DFT results

Na2TlPTe4 in I-42m | HSE | volume 35.3 Å³/atom
RbIn$_{2}$TiCl$_{6}$ in R3 | PET-OMat-S (machine-learned potential) | lowest optical phonon at the zone centre (negative if imaginary) 25.76 cm⁻¹